Crystal & System & Method & Minimum O-Mo internuclear distance [Å] & Bader partial charge on the O solute [e] & Volume of the Voronoi polyhedron around the O solute [Å3] \\
\hline
bcc Mo with interstitial O at its asymmetric 48.9° Σ51 grain boundary (1 -4 0)/(-10 -2 7) & MLIP stability rank 49/121 (rank 1 most stable), solute coverage 0.81 atoms/nm² & r2SCAN meta-GGA & 2.04 & -1.27 & 10.3 \\